orthorhombic AmPt in #63 was studied in r2SCAN, where its real permittivity ε′ at 633 nm equals 4.0 and its ε$_{2}$ at 633 nm equals 17.
Within r2SCAN+rVV10, tetragonal RuBi$_{4}$ in #125 is found to have a real permittivity ε′ at 633 nm of 6.7 and an ε$_{2}$ at 633 nm of 28.